DFT results

Formula, Space group, Theory, Result
LiC, #225, DFT-PBE, N(E) within ~0.2 eV of E_F 0.565 states/eV per atom; average electron speed at the Fermi level 5.459 10⁵ m/s
Se, Pbam, DFT (LDA), N(E) within ~0.2 eV of E_F 0.479 states/eV per atom
Pb3SiGe4, P-43m, r2SCAN+SOC, N(E) within ~0.2 eV of E_F 0.095 states/eV per atom
Si₇C, #215, GFN1-xTB (tight binding), N(E) within ~0.2 eV of E_F 0.201 states/eV per atom